DFT results

compound; symmetry; case; theory; minimum Cl-N distance [Å]; minimum Cl-Nb distance [Å]; Cl offset from the closest perfect-lattice N position (a vacancy) [Å]; jump length of Cl [Å]
hexagonal NbN; P-6m2; Cl diffusing interstitially, at rest Cl takes a site of N and pushes that atom out, at the highest saddle for diffusion in three dimensions, Cl next to 1 N and 1 Nb, host N displaced off the lattice sites; r²SCAN; 1.71; 2.13; 1.09; 1.05